Within r2SCAN + T-matrix and Boltzmann transport, Cr at the B position (Cr_{B}) in cubic BAs (q = +1, S = 2/2, without phonon–carrier scattering, n_def = 1×10²⁰ cm⁻³) (remark: this method missed its lab check on dopants that give free carriers; leaves out scattering by the defect's spin or reorientation) is found to have a lattice contribution to the thermal conductivity at 200 K of 166 W/m-K, a lattice contribution to the thermal conductivity at 400 K of 108 W/m-K and a lattice contribution to the thermal conductivity at 600 K of 86.5 W/m-K.
A Ca substitutional (Ca_{C}) in diamond (C) (q = -1, S = 1/2, n_def = 1 × 10²⁰ cm⁻³, no scattering by free electrons or holes) was studied in HSE06 (partly with r2SCAN force constants) + T-matrix and Boltzmann transport (remark: the same calculation in r2SCAN missed its lab check on dopants that give free carriers; leaves out scattering by the defect's spin or reorientation; from a small supercell, whose images affect the defect strongly), where its lattice contribution to the thermal conductivity at 200 K equals 763 W/m-K, its lattice contribution to the thermal conductivity at 400 K equals 455 W/m-K and its lattice contribution to the thermal conductivity at 600 K equals 408 W/m-K.
F at the As position (F_{As}) in zincblende AlAs (1E20 defects/cm3 of charge +2, F relaxes away from the ideal site, phonon scattering by carriers not included) was studied in PBEsol (partly with r2SCAN force constants) + T-matrix and Boltzmann transport (remark: the same calculation in r2SCAN missed its lab check on dopants that give free carriers; the defect's scattering is probably a little low), where its lattice contribution to the thermal conductivity at 200 K equals 28.3 W/m-K, its lattice contribution to the thermal conductivity at 400 K equals 17.7 W/m-K and its lattice contribution to the thermal conductivity at 600 K equals 13.3 W/m-K.
C on Ge's site in zinc-blende GeSi in F-43m (ordered model, neutral, 1e20 defects/cm³) was studied in PBEsol (partly with r2SCAN force constants) + T-matrix and Boltzmann transport (remark: the same calculation in r2SCAN missed its lab check; the real, disordered material conducts heat much less well), where its lattice contribution to the thermal conductivity at 200 K equals 95.2 W/m-K, its lattice contribution to the thermal conductivity at 400 K equals 50.6 W/m-K and its lattice contribution to the thermal conductivity at 600 K equals 35.0 W/m-K.
Fe at the Ga position (Fe_{Ga}) in wurtzite GaN (defect conc. 1E20/cm3, q = +1, 4 unpaired e⁻, directional avg., excl. free-carrier scattering) was studied in r2SCAN + T-matrix and Boltzmann transport (remark: this method missed its lab check on dopants that give free carriers; the defect's scattering is probably a little low; leaves out scattering by the defect's spin or reorientation; sensitive to a small gap between the defect's levels), where its lattice contribution to the thermal conductivity at 200 K equals 191 W/m-K, its lattice contribution to the thermal conductivity at 400 K equals 106 W/m-K and its lattice contribution to the thermal conductivity at 600 K equals 75.0 W/m-K.
Within PBEsol (partly with r2SCAN force constants) + T-matrix and Boltzmann transport, C on Ga's site in α-Ga2O3 in R-3c (charge +1, C relaxed off the site, no free-carrier scattering, 1e20 defects/cm³, averaged over directions) (remark: the same calculation in r2SCAN missed its lab check on dopants that give free carriers; the defect's scattering is probably a little low) is found to have a lattice contribution to the thermal conductivity at 200 K of 18.5 W/m-K, a lattice contribution to the thermal conductivity at 400 K of 9.31 W/m-K and a lattice contribution to the thermal conductivity at 600 K of 6.41 W/m-K.
Br on Ge's site in diamond-cubic Ge in Fd-3m (charge +1, no free-carrier scattering, 1e20 defects/cm³) was studied in r2SCAN + T-matrix and Boltzmann transport (remark: this method missed its lab check on dopants that give free carriers; rough, as its electronic state depends on the k-points; rough, as an atom is too loosely held to be harmonic), where its lattice contribution to the thermal conductivity at 200 K equals 37.3 W/m-K, its lattice contribution to the thermal conductivity at 400 K equals 22.8 W/m-K and its lattice contribution to the thermal conductivity at 600 K equals 16.7 W/m-K.
Within PBEsol (partly with r2SCAN force constants) + T-matrix and Boltzmann transport, a vacancy on O's site in α-BeO (defect charge +2, conc. 1E20 cm-3, w/o free-carrier scattering, directional avg.) (remark: the same calculation in r2SCAN missed its lab check on dopants that give free carriers; the defect's scattering is probably a little low; a lower structure may have been missed; this charge state may not be the stable one) is found to have a lattice contribution to the thermal conductivity at 200 K of 250 W/m-K, a lattice contribution to the thermal conductivity at 400 K of 132 W/m-K and a lattice contribution to the thermal conductivity at 600 K of 94.2 W/m-K.